Simulation summary

r²SCAN+rVV10 run on rhombohedral Zr5As2Te4 (#166) finished: interband ε2 (3 eV) = 10, interband ε2 (5 eV) = 8.9
r2SCAN run on orthorhombic Zr5Ir6Zn (#71) finished: interband ε2 (0.5 eV) = 42, interband ε2 (0.75 eV) = 35, interband ε2 (1 eV) = 31, interband ε2 (1.25 eV) = 28, interband ε2 (1.5 eV) = 27, interband ε2 (2 eV) = 24
r2SCAN run on orthorhombic ScRhPtAu (#47) finished: interband ε2 (3 eV) = 22, interband ε2 (5 eV) = 7.8
r2SCAN run on Ba2Ag5In4 (Fmmm) finished: interband ε2 (3 eV) = 10, interband ε2 (5 eV) = 3.2
r2SCAN run on tetragonal Zr2Ru5InSi2 (#127) finished: interband ε2 (3 eV) = 21, interband ε2 (5 eV) = 10
r2SCAN run on orthorhombic Hf3Ni (#63) finished: interband ε2 (0.5 eV) = 67, interband ε2 (0.75 eV) = 57, interband ε2 (1 eV) = 43, interband ε2 (1.25 eV) = 34, interband ε2 (1.5 eV) = 30, interband ε2 (2 eV) = 19
r2SCAN run on cubic CrMnRuSi (#216) finished: interband ε2 (3 eV) = 18, interband ε2 (5 eV) = 10
r2SCAN run on hexagonal Zr5GaSn3 (#193) finished: interband ε2 (0.5 eV) = 36, interband ε2 (0.75 eV) = 35, interband ε2 (1 eV) = 23, interband ε2 (1.25 eV) = 18, interband ε2 (1.5 eV) = 18, interband ε2 (2 eV) = 19
r2SCAN run on tetragonal Pt12In3Sb (#123) finished: interband ε2 (3 eV) = 18, interband ε2 (5 eV) = 6.9
r2SCAN run on trigonal Y2H2S (#164) finished: interband ε2 (3 eV) = 4.7, interband ε2 (5 eV) = 3.6
r2SCAN run on monoclinic PtIn5 (#11) finished: interband ε2 (3 eV) = 9.7, interband ε2 (5 eV) = 4.0
r2SCAN run on orthorhombic Sr2Pt5Si4 (#69) finished: interband ε2 (3 eV) = 7.6, interband ε2 (5 eV) = 6.2